Calculated properties

Q: What does LAK on r2SCAN geometries give for an O atom (neighbours Ga at 1.83 Å (which has 5 O), Ga at 1.88 Å (5 O), Ga at 1.99 Å (6 O); 2.65 Å from the defect) at interstitial H (charge -1; as H on metal; nearest metals Ga at 1.5 Å, In at 2.3 Å, Ga at 3.2 Å, In at 3.3 Å and Ga at 3.3 Å) in amorphous In-Ga oxide (In:Ga = 1:1) (remark: such values missed their lab check; a learned potential made the glass; usually not the lowest form at this charge)?
A: The nuclear quadrupole coupling constant C_Q of ¹⁷O is 4.13 MHz and the electric field gradient asymmetry parameter is 0.70.